Re on Al's site in YAl3N4 in Cm (an ordered alloy, on the 2a site with 4 N neighbours at a mean 1.96 Å) was studied in r2SCAN, where its r_min(Re–N), charge state q = +1 equals 1.95 Å, its off-centre displacement of the Re atom at charge +1 equals 0.21 Å, its r_min(Re–N), charge state q = 0 equals 1.95 Å, its off-centre displacement of the Re atom at charge 0 equals 0.53 Å, its r_min(Re–N), charge state q = -1 equals 1.96 Å and its off-centre displacement of the Re atom at charge -1 equals 0.64 Å.
Re at the Al position in Al7 B1 N8 in Cm, monoclinic (an ordered alloy, on the 4b site with 4 N neighbours at a mean 1.90 Å) was studied in DD-RSH-CAM, where its r_min(Re–N), charge state q = +4 equals 1.75 Å, its off-centre displacement of the Re atom at charge +4 equals 0.13 Å, its r_min(Re–N), charge state q = +3 equals 1.79 Å, its off-centre displacement of the Re atom at charge +3 equals 0.14 Å, its r_min(Re–N), charge state q = +2 equals 1.82 Å and its off-centre displacement of the Re atom at charge +2 equals 0.21 Å.